Simulation summary

When Ag(Si) (site 2 of 2) in GeSi3O8 (C2) (1 in 6) is calculated with PBE, the cell spin magnetic moment is 1 Bohr magnetons and the largest atomic spin magnetic moment is 0.166 Bohr magnetons.